Sr2Pd3AuGa4 (P-4m2, No. 115) by r²SCAN (remark: metallic, and in good metals electrons carry most of the heat) => K/G 4.32, speed of longitudinal sound waves 3.75 km s⁻¹, transverse sound velocity 1.58 km s⁻¹, Debye-averaged speed of sound 1.78 km s⁻¹, Debye temperature (Θ_D) 194 K, κ_min 0.52 W/m-K
ScNiGaN (P4/nmm, No. 129) by r²SCAN => unscreened free-electron (Drude) plasma energy 4.10 eV, lowest of the three principal unscreened plasma energies 3.57 eV, energy of the lowest plasmon mode 11.41 eV, solar absorptance α_s (opaque) 52 %, visible light transmittance of a 10 nm film 33 %, spectral width of the hyperbolic regime 0.00 eV
Li2PbO3 (C2/c, No. 15) by r²SCAN => elastic stiffness constant C11 187 GPa, elastic stiffness constant C12 67.2 GPa, elastic stiffness constant C13 31.8 GPa, elastic stiffness constant C22 182 GPa, elastic stiffness constant C23 30.3 GPa, elastic stiffness constant C33 145 GPa
Rh2Ga (P6_3/mmc, No. 194) by r²SCAN => Rh–Ga nearest-neighbor distance 2.48 Å, nearest-neighbour Rh–Rh distance 2.60 Å